DFT results

formula, symmetry, case, method, remark, result
monoclinic C1 N1 Nb4, "C2/m, monoclinic", -, r2SCAN meta-GGA, -, λ 0.485; conduction-electron mean free path at room temperature 5.949 nm
rhombohedral Al4 As2 In1 P3, "R3m, rhombohedral", at a pressure of 4.5 GPa, GGA-PBEsol, -, atomic volume 21.2 Å3/atom
orthorhombic As1 Au1 K1 Rb1, "Ama2, orthorhombic", -, GGA-PBEsol, -, atomic volume 30.3 Å3/atom
CdSnO3, P21/m, "-2.25% uniaxial strain along [010], other dimensions held", r²SCAN-L, -, E_strain 5.260 meV/atom; applied uniaxial stress (σ > 0 for tension) -4.681 GPa
rhombohedral In2 Ni3 Se2, "R-3m, rhombohedral", "-2.25% biaxial strain in (11-20), no Poisson relaxation", r2SCAN meta-GGA, without LO-TO splitting, ω_max(Γ) 352 cm⁻¹
monoclinic Ga2 N6 Sc3 Y1, "P2/m, monoclinic", -, WC, -, electron effective mass 0.20 m0
Se, C2/m, -, vdW-DF2, -, wavenumber of the lowest-lying optical phonon at the Brillouin zone centre (negative if imaginary) 59.26 cm⁻¹
trigonal Hf2 S1, "P-3m1, trigonal", -, r2SCAN meta-GGA, -, atomic volume 19.3 Å3/atom
monoclinic Cd1 O2 S2 Zn3, "C2, monoclinic", (001) plane strained biaxially by +2%, r2SCAN meta-GGA, -, static relative permittivity 10.4
cubic Au1 Fe4 Zr1, "F-43m, cubic", (001) plane strained biaxially by -0.5%, r²SCAN+rVV10, -, mean density of states in a window of roughly ±0.2 eV centred on EF 0.441 states/eV per atom; spin polarization near EF -19.81 %; maximum atom-resolved spin moment 2.644 μ_B
orthorhombic Cl4 La4 Se3 Te1, "Fmm2, orthorhombic", -, SevenNet-0+D3(BJ) (machine-learned potential), -, enthalpy of formation -2.17 eV per atom
RuIrGa2, P4/mmm, -, r2SCAN meta-GGA, -, bulk elastic modulus 240 GPa